Au2Sr4BaO8 [I4/mmm, #139], vacancy on the Au sublattice (V_Au) / r2SCAN with HSE06 band edges / unpaired electron number in the q = +3 state: 0.00 / unpaired electron number in the q = +2 state: 1 / unpaired electron number in the q = 0 state: 1 / unpaired electron number in the q = -1 state: 0.00 / unpaired electron number in the q = -2 state: 1 / unpaired electron number in the q = -3 state: 0.00
(111) L12 AgCu3 surface, AgCu3-terminated, with AgCu3 beneath / r2SCAN / vertical relaxation of surface copper (negative towards the centre of the slab): -0.10 Å / vertical relaxation of surface silver (negative towards the centre of the slab): 0.09 Å
LiAlGe [F-43m], interstitial Al, in the growth that favours it most / r2SCAN with HSE06 band edges (remark: further charges may be stable) / formation energy at the VBM for charge state +2: 2.38 eV / formation energy at the VBM for charge state +1: 2.10 eV / formation energy at the VBM for charge state 0: 2.51 eV
(001) Au3PdY4 surface [Pmm2, #25], Y-terminated, with Au beneath / r2SCAN / E_vac − EF: 3.3 eV
CdI2 [P-3m1] / r2SCAN+rVV10 / E_exf: 12.6 meV Å⁻² / per-atom exfoliation energy: 66 meV per atom / monolayer ionization energy: 6.64 eV
Sr2Sc2B4O11 [P-1, #2], vacancy on the O sublattice (V_O), site 2i at 0.04 0.24 0.56 / HSE06 / trap level Et − Ev (2+/0): 3.89 eV / trap depth Ec − Et (2+/0): 2.57 eV / acceptor ionization energy (0/1-): 5.49 eV / trap depth Ec − Et (0/1-): 0.97 eV / trap level Et − Ev (1-/2-): 5.71 eV / trap depth Ec − Et (1-/2-): 0.75 eV
CdSiAsP [I212121, #24], neutral vacancy on the Cd sublattice (V_Cd), Cd-rich / r2SCAN / energy of formation: 2.8 eV
CoFeO(PO4) [Pnma], (100) surface, ending in O over Fe, from the bulk band edges / r2SCAN+U / CBM depth below vacuum: 5.9 eV
orthorhombic YF3, Mo_i migration, 2+ charge state, unpaired electrons: 2 / r2SCAN / ΔEm ([0 1 0] direction): 1.90 eV / upper limit of the migration energy for three-dimensional diffusion: 2.32 eV
(100) Gd2S3-type Y2O3 surface, O-terminated, with 2 O beneath, from the bulk band edges / HSE06 / E_vac − E_VBM: 7.1 eV
(100) PtCo2 surface [C2/m, #12], terminated by a half-occupied layer of Co, with CoPt beneath / r2SCAN / m_loc of the uppermost Co sites: 2.11 μB / m_loc of the uppermost Pt sites: 0.36 μB
(0001) MgCa2BaSi2O8 surface [P-3, #147], terminated by a half-occupied layer of BaO2, with Si beneath / r2SCAN / surface energy σ: 1.1 J/m²
In2ZnSe2S2 [P1, #1], Se-site F (F_Se), site 1a at 0.13 0.64 0.73, in the growth that favours it most / r2SCAN+rVV10 with HSE06 band edges (remark: further charges may be stable) / formation energy at the VBM for charge state +1: -0.08 eV / formation energy at the VBM for charge state -1: 2.98 eV
Al4BaO7 [Pmn21, #31], Al-site Co (Co_Al), site 4b at 0.25 0.18 0.47 / r2SCAN with HSE06 band edges / trap level Et − Ev (1+/0): 1.41 eV / donor ionization energy (1+/0): 4.65 eV / acceptor ionization energy (0/1-): 3.36 eV / trap depth Ec − Et (0/1-): 2.69 eV / trap level Et − Ev (1-/2-): 5.73 eV / trap depth Ec − Et (1-/2-): 0.33 eV
ScKO2 [R-3m, #166], Sc-site Mg (Mg_Sc) / r2SCAN with HSE06 band edges (remark: further charges may be stable) / E_ZPL (electron capture, initial charge 0): 4.31 eV / Franck-Condon shift dFC for capture of an electron by a center of charge 0: 1.18 eV / average phonon energy ⟨ħω⟩ for electron trapping at a defect of charge 0: 55 meV / lower bound on the HR factor for electron capture at charge 0: 21.5 / classical nonradiative multiphonon (NMP) barrier for electron capture in charge state 0: 2.06 eV / luminescence band maximum for radiative capture of an electron by the defect with charge 0: 3.13 eV
MgGeN2 [Cm, #8], N self-interstitial (N_i) / r2SCAN with HSE06 band edges / unpaired electron number in the q = +2 state: 1 / unpaired electron number in the q = +1 state: 2 / unpaired electron number in the q = 0 state: 1 / unpaired electron number in the q = -1 state: 0.00